Simulation summary

Compound; Space group; experiment; Method; Modulus of rigidity [GPa]; Young modulus [GPa]
Sc5CoSn3; P63/mcm; -; DFT (r2SCAN); 51; 126
SnLa2BaTe2; C2/c, no. 15; -; DFT (r2SCAN); 24; 60
Co2Fe2Mn; R-3m, no. 166; -; DFT (r2SCAN); 110; 274
MnCrBO4; Pnma; -; r2SCAN+U; 108; 274
InCuBaF7; C2/c, no. 15; -; r2SCAN+U; 27; 69
Ca2LuY2Co5C5; P-4m2; -; DFT (r2SCAN); 60; 154
Cu (copper); Fm-3m, no. 225; shear modulus = 46 GPa (fcc), Young's modulus = 129.8 GPa (isotropic); DFT (r2SCAN); 58; 154
ScHS; P-6m2; -; r2SCAN+rVV10; 91; 216